Computed values

amorphous SiO2 with 4.1 OH per nm², reaction [C2H5O]* + MoF6 → F* + [C2H5O]MoF5 at a full inhibitor layer of ethanol (bound by EtOH + OH* → C2H5O* + H2O; 3.4 per nm²), less one molecule per cell,, 1.45 nm² cell, gas at 10 Pa | transition-state theory on rev-vdW-DF2//r2SCAN+rVV10 (remark: not checked against measurements; one patch of a glass that a learned potential made; the slab has a lower form; with estimated vibrations) | log10 of the net turnover frequency in s⁻¹ at 250 °C, neglecting competing reactions -10.8 | log10 of the net turnover frequency in s⁻¹ at 400 °C, neglecting competing reactions -8.6 | log10 of the net turnover frequency in s⁻¹ at 550 °C, neglecting competing reactions -7.2
amorphous Si3N4 with surface densities of 4.3 NH2 and 4.3 NH per nm², reaction N-H* + SiMe3(NEt2) → N-SiMe3* + HNEt2 (SiMe3(NEt2) = (diethylamino)trimethylsilane), supercell area 1.16 nm², p_gas = 10 Pa | transition-state theory on rev-vdW-DF2//r2SCAN+rVV10 (remark: this method missed its lab check on sticking probabilities; its edge-sharing tetrahedra may be unusually reactive; one patch of a glass that a learned potential made; the slab has a lower form) | log10 of the net turnover frequency in s⁻¹ at 150 °C, neglecting competing reactions -13.0 | log10 of the net turnover frequency in s⁻¹ at 250 °C, neglecting competing reactions -11.2 | log10 of the net turnover frequency in s⁻¹ at 350 °C, neglecting competing reactions -9.9 | log10 of the net turnover frequency in s⁻¹ at 450 °C, neglecting competing reactions -9.0